Q: What does r2SCAN+rVV10 give for Ni1 Pd1 Sb6 [C2/m]?
A: The nearest-neighbour Ni–Sb distance is 2.56 Å and the nearest-neighbour Pd–Sb distance is 2.66 Å.